DFT results

Q: What does PBEsol ΔSCF on r2SCAN+rVV10 geometries give for an F atom (bonded to Mo; one of 5 alike) of intact adsorbed MoF6 on OH-terminated amorphous HfO₂ (6.7 OH nm⁻²) (areal coverage of 0.84 per square nanometer) (remark: not checked against measurements; one small patch, and a learned potential made the glass; partly dissociated, with a bond stretched by over 18%; a bond of the surface opens)?
A: The F 1s core-level shift with respect to Mo-bound F in gaseous MoF₆ is -3.80 eV.

Task: estimate the r²SCAN result for Lu- and Nb-codoped o-ZrO₂ (Pca2₁), Lu at 12.5% and Nb at 12.5% of the cation sublattice (fully relaxed, one Zr₂₄Lu₄Nb₄O₆₄ special quasirandom structure (SQS), single-domain, x_1 along the long axis and x_3 along P, with P referenced to fluorite) (remark: not checked against measurements).
Answer: C11 302 GPa, C22 363 GPa, C33 359 GPa, C23 115 GPa, C13 83 GPa and C12 110 GPa

Q: What does harmonic transition-state theory on r2SCAN+rVV10//rev-vdW-DF2 give for the reaction cyclo[C(CH(CH)(CH2))CCHC(CH3)(O)CCH]* → CH3C(O)CCHC(CCH)CH(CH)CH2* on Ru(10-15) (remark: the same calculation in rev-vdW-DF2 missed its lab check on barriers)?
A: The log10(k_f/s⁻¹) at 200 °C is 2.4, the log10(k_f/s⁻¹) at 300 °C is 4.4, the log10(k_f/s⁻¹) at 400 °C is 5.9 and the decadic logarithm of the backward rate coefficient in s⁻¹ at 300 °C is -1.0.

Task: estimate the HSE06 ΔSCF on r2SCAN+rVV10 geometries result for a C atom (in C5HF6O2; bonded to 3 F and C; one of 2 alike) of reacted hexafluoroacetylacetone (enol) (split into C5HF6O2 (on Al) and H (on O)) on bare α-Al₂O₃ (0001) substrate (areal coverage of 0.73 per square nanometer) (remark: its lab check passed, but had no case like this; other products may be lower; less sure, as electrons probably drifted into a level that the hole pulls down).
Answer: BE(C 1s) relative to E_vac of the surface prior to adsorption (single-line experimental calibration) 298.32 eV

Q: What does r2SCAN + transition-state theory give for H_i defect in amorphous In-Ga-Zn oxide, cation ratio In:Ga:Zn = 5:1:3 (168-atom supercell, sample 5) (remark: a learned potential made the glass; not checked against measurements)?
A: The D(H⁺)/D(D⁺) at 100 °C is 3.0, the D(H⁺)/D(D⁺) at 200 °C is 2.2, the D(H⁺)/D(D⁺) at 300 °C is 1.9 and the D(H⁺)/D(D⁺) at 400 °C is 1.7.

Q: What does ωB97X-D3(BJ) give for gaseous RhF5⁺ (quartet, cation of: rhodium pentafluoride)?
A: The center-to-ligand d_min(Rh–F) is 1.757 Å, the max. central atom-ligand distance d(Rh-F) is 1.785 Å, the smallest ∠(F–Rh–F) is 89 deg and the maximum F–Rh–F valence angle is 164 deg.

Q: What does r2SCAN on r2SCAN+rVV10 geometries give for a C atom (in CO; bonded to O, and to 3 W of the surface) of reacted tricarbonyl(2,3-dimethylbutadiene)ruthenium (split into C8H10O2Ru (on W) and CO (on W)) on clean (110) surface of tungsten (areal coverage of 0.88 per square nanometer) (remark: other products may be lower)?
A: The ground-state q_Bader(C) is 0.48 e, the net Bader charge of the core-ionized carbon atom, core-hole charge included is -0.20 e and the adsorbate Bader electron gain in the core-hole state (overstates charge transfer) is 1.10.

Task: estimate the rev-vdW-DF2 result for the band of the C-C stretch of CH bonded to two C and Hf (mixed with the bend of CH bonded to two C and Hf; the highest in wavenumber of 3 such; 2 modes per cell) at the reacting site after the step O-H* + Hf(MeCp)2Me(OMe) → O-Hf(MeCp)2(OMe)* + CH4 on α-cristobalite SiO2(101) with 4.9 single silanols per nm² (1.6 nm² cell) (remark: such values missed their lab check in r2SCAN+rVV10; the product may have lower forms).
Answer: harmonic band position averaged over modes with intensities as weights 1489 cm^-1

Task: estimate the LC-ωPBE-D3(BJ)/SMD//B3LYP-D4 result for the aqueous reaction C2H10O3Si3 (SMILES C[Si]1(C)O[SiH2]O[SiH2]O1) + H2O → Si(OH)(CH3)2(OSiH2OSiH2OH) (1 M in pure H2O, no dissociation, no explicit solvent waters) (remark: checked against only a few measurements).
Answer: free-energy change ΔG from reactants to products at 25 °C 14.8 kJ/mol

Task: estimate the r²SCAN result for an O atom (neighbours Ga at 1.91 Å (which has 4 O), Zn at 2.04 Å (4 O), In at 2.19 Å (6 O), In at 2.34 Å (4 O); 2.81 Å from the defect) at an O vacancy (charge +1; the missing O was bonded to 1 In, 1 Ga and 2 Zn; nearest metals In at 1.9 Å, Zn at 2.3 Å, Zn at 2.4 Å, Ga at 2.7 Å and Zn at 3.6 Å) in a-InGaZnO₄ (low density, 5.24 g/cc) (remark: not checked against measurements; a learned potential made the glass; this form is never the stable one in HSE06).
Answer: ¹⁷O isotropic hyperfine coupling constant -102 MHz, smallest-magnitude principal value of the ¹⁷O hyperfine tensor -93.0 MHz, ¹⁷O hyperfine principal value (intermediate in magnitude) -93.0 MHz and largest-magnitude ¹⁷O A-tensor principal component -119 MHz

Q: What does rev-vdW-DF2 give for adsorbed CH₃CHC(O)CCHC on Mo(110)?
A: The shortest C–Mo bond length between adsorbate and surface is 2.07 Å, the shortest O–Mo bond length between adsorbate and surface is 2.14 Å, the length of the longest C-C bond within the adsorbed species is 1.51 Å and the C–O bond length in the adsorbate is 1.38 Å.

Task: estimate the r2SCAN + T-matrix and Boltzmann transport result for an Ir substitutional in cubic diamond (C) (+1 charge state, 1 × 10²⁰ defects per cm³, at 300 K within the relaxation time approximation, excluding scattering by free carriers) (remark: this method missed its lab check on dopants that give free carriers).
Answer: frequency below which phonons carry 50% of the heat 14 THz and phonon mean free path (MFP) at which cumulative κ reaches 50% of the total 140 nm

Q: What does harmonic transition-state theory on optB88-vdW//rev-vdW-DF2 give for the reaction SiI2* → SiI* + I* on Si-terminated ZrSi2(021) (axes c < a < b) (remark: the same calculation in rev-vdW-DF2 missed its lab check on barriers)?
A: The log10(k_f/s⁻¹) at 200 °C is 12.2, the log10(k_f/s⁻¹) at 300 °C is 12.2, the log10(k_f/s⁻¹) at 400 °C is 12.3, the log10(k_rev/s⁻¹) at 300 °C, per site at unit coverages is 3.7 and the log10 of the reactive sticking coefficient at 300 °C is 0.0.

Task: estimate the harmonic transition-state theory on optB88-vdW//rev-vdW-DF2 result for the reaction MoO(NH2)(OH)* → MoO(NH)(OH)* + H* on Mo/N-terminated β-Mo2N(001) (remark: the same calculation in rev-vdW-DF2 missed its lab check on barriers; the program warned about an electronic state).
Answer: log10(k_f/s⁻¹) at 200 °C 0.0, log10(k_f/s⁻¹) at 300 °C 2.4, log10(k_f/s⁻¹) at 400 °C 4.1 and log10(k_rev/s⁻¹) at 300 °C, per site at unit coverages 1.0

Task: estimate the HSE result for a S-on-O substitution in bixbyite In₂O₃ (zero net charge).
Answer: 4th shortest S–In interatomic distance 2.48 Å and k_stretch(S–In) for the 4th nearest In 6.4 eV/Å²

Task: estimate the r2SCAN+rVV10 result for atomic Cl adsorbed on Cu(100), with half a layer of Cl in fourfold hollows (c(2×2)) (surface concentration 0.99E14 cm-2).
Answer: net Bader charge of the adsorbate -0.51 e, ΔΦ_ads 0.38 eV and absolute net spin population of the adsorbate from Hirshfeld analysis 0.00 μ_B

Q: What does ωB97X-D3(BJ) give for a reaction intermediate of GaF₃ + AlH₃ → GaHF₂ + AlH₂F (ligand exchange, gas phase) (spin singlet, original and newly formed bonds coexisting)?
A: The gallium–fluorine distance for the bond that the reaction cleaves is 1.97 Å, the Mayer bond order for the gallium–fluorine bond that undergoes cleavage in the reaction is 0.42, the aluminum–hydrogen distance for the bond that the reaction cleaves is 1.89 Å, the Mayer bond order for the aluminum–hydrogen bond that undergoes cleavage in the reaction is 0.35, the r_Ga–H (bond formed during the reaction) is 1.64 Å and the gallium-hydrogen bond order from Mayer analysis for the bond that the reaction forms is 0.59.

Task: estimate the r2SCAN+rVV10 with HSE06 band edges result for a Ca-on-Mo substitution in molybdenite (MoS₂) in P6₃/mmc, hexagonal (dopant-favourable growth limit, (Δμ_Ca, Δμ_Mo) = (-4.95, -2.97) eV with respect to the elements) (remark: not checked against measurements).
Answer: ΔE_f(q = 0) with the Fermi energy at the VBM 4.89 eV, ΔE_f(q = -1) with the Fermi energy at the VBM 5.16 eV, ΔE_f(q = -2) with the Fermi energy at the VBM 5.94 eV and midgap formation energy 4.42 eV

Q: What does HSE06-D3(BJ)//r2SCAN+rVV10 give for the etch reaction SnF4(s) + CH4(g) → SnF3(CH3)(g) + HF(g) of SnF₄ bulk in I4/mmm (remark: only r2SCAN+rVV10 has a lab check's verdict)?
A: The overall energy of reaction per atom etched is 1.90 eV.

Q: What does PBE0-D3(BJ)/SMD//B3LYP-D4 give for the Si-N cleavage reaction in the SiN_x wet etch by aqueous H₃PO₄ (model cluster Si(OH)₃-NH₂) (1 further explicit water, etchant at 1 mol/L, associative path) (remark: this method missed its lab check)?
A: The Gibbs energy change ΔG for forming the prereaction complex from the separated reactants at 25 °C is -24.9 kJ/mol, the G_rel of the 1st TS (forming Si–O bond, 25 °C, zero at separated reactants) is -9.1 kJ/mol, the Gibbs free energy of the intermediate (adduct) relative to the separated reactants at 25 °C is -41.4 kJ/mol, the relative Gibbs energy of TS2 (Si-N cleavage and H transfer, 25 °C, separated reactants = 0) is -16.1 kJ/mol and the relative Gibbs energy of the post-reaction complex (25 °C, separated reactants as zero) is -84.2 kJ/mol.

Task: estimate the PBEsol + defect scattering theory result for a Zr-on-Sc substitution in Al₃Sc in Pm-3m, cubic (remark: not checked against measurements).
Answer: dilute-limit defect resistivity per at.% 1.62 μΩ cm per at.%

Task: estimate the r2SCAN-D4//ωB97X-D3(BJ) result for the gas-phase dissociative electron attachment e⁻ + SeH(OEt) → Se(OEt) + H⁻ (remark: not checked against measurements).
Answer: thermodynamic threshold energy at 0 K 2.21 eV

Task: estimate the RPBE on r2SCAN+rVV10 geometries result for single Ca atom on freestanding GaSe monolayer with one Se vacancy in the top Se layer (remark: the same calculation in r2SCAN+rVV10 missed its lab check; a lower state that displaces an atom of the sheet isn't counted).
Answer: binding strength at the deepest site, measured from the isolated atom (positive if bound) 2.11 eV and relative energy of the deepest site (zero: adatom on pristine sheet) -1.08 eV

Task: estimate the GGA-PBEsol result for Mgᵢ diffusion in CuAu-type As₂GaIn (an ordered alloy, path: the lowest for long-range travel within one plane, charge +2) (remark: a rival form or path lies close; not checked against measurements).
Answer: lowest principal value of the elastic dipole difference, saddle point minus orientation-averaged ground state (positive = expansive) -1.4 eV, middle eigenvalue of ΔP = P_saddle − ⟨P_ground state⟩, with ⟨ ⟩ the average over orientations (positive for lattice expansion) 2.0 eV and largest principal value of the saddle-point elastic dipole tensor relative to the orientationally averaged ground-state dipole tensor (positive for lattice expansion) 2.9 eV